Simulation summary

- orthorhombic Cd$_3$Se$_2$S (010) surface in Cmc2$_1$, thickness t = 7.4 Å: HSE06@PBE theoretical energy gap 2.23 eV
- hexagonal LaHg$_2$ (11$\bar{2}$0) surface in P6/mmm, thickness t = 12.5 Å: WC theoretical energy gap 0.00 eV
- rhombohedral MoS$_2$, 2D form, 3L: HSE06 theoretical energy gap 1.54 eV
- InAs, (110) thin film, ca. 9 Å thick, outermost arsenic exchanged for phosphorus: HSE06@PBE theoretical energy gap 1.43 eV